Calculated properties

[rMS-RPBEl] Ga4Al4N7P in Cm, neutral vacancy on the N sublattice (site 2 of 7), 32-atom host supercell, chemical potentials taken from the elemental phases (remark: doubtful: it includes the strain energy of another functional's geometry): energy of formation = 3.4 eV
[GGA-PBEsol] Ti2Ag5 in I4/mmm: lowest ω_opt(Γ) (< 0 if imaginary) = 59.40 1/cm
[r²SCAN] (100) CaCo2As2 surface in P4/nmm, film thickness 4.0 Å: DOS near E_F (about ±0.2 eV) = 0.605 states/eV per atom, spin polarisation of the electronic states near the Fermi level = -39.87 %, maximum atom-resolved spin moment = 1.608 Bohr magnetons
[r²SCAN+D3(BJ)] Mg5SbZn3S9 in P1, close pair (remark: doubtful: it includes the strain energy of another functional's geometry): E(pair) − E(isolated defects) = -1.247 eV
[HSE] (110) Pt3Ag7 surface in Pmm2, film thickness 4.6 Å (remark: doubtful: it includes the strain energy of another functional's geometry): surface energy per unit area = 1.0 J m-2
[PET-MAD-S 1.6 (machine-learned potential)] (100) Cd6SSe4Te surface in C2, film thickness 19.4 Å: surface energy per unit area = 0.4 J m-2
[EAM (force field)] MgTiNi in P4/nmm: V/N = 17 Å³ per atom
[HSE] Al5P2Sb3 in R3m, (11-20) surface, 4.2 Å film: calculated E_gap = 2.4 eV
[r²SCAN] Hf2TaC2N in P3m1, (11-20) surface, 8.0 Å film: surface energy per unit area = 3.3 J m-2
[HSE] GaAl5N6 in P3m1: calculated max. energy gap near E_F = 4.866 eV, calculated gap between the highest occupied and lowest unoccupied levels = 4.866 eV
[HSE] (110) Ba2Ti3Se8 surface in C2/m, film thickness 19.8 Å: conduction band minimum below the vacuum level = 3.5 eV
[MACE-MPA-0 (machine-learned potential)] Pb3O4 in Pbam, Hf substituting for Pb (site 1 of 2), 1 in 12: substitution energy = -7.4 eV
[HISS] (100) Ag4Zn3 surface in I4/mmm, film thickness 7.6 Å: DOS near E_F (about ±0.2 eV) = 0.279 states/eV per atom
[r²SCAN] CaPb3Cu4As4F4 in I4mm: V/N = 18 Å³ per atom
[GGA-PBEsol] ScSb5Se6Te3, nanosheet (remark: doubtful): ionization energy = 4.8 eV
[r²SCAN+D3(BJ)] In2Bi2Se5 in P-3m1, Ga substituting for In, 1 in 14 (remark: doubtful: it includes the strain energy of another functional's geometry): substitution energy = 0.2 eV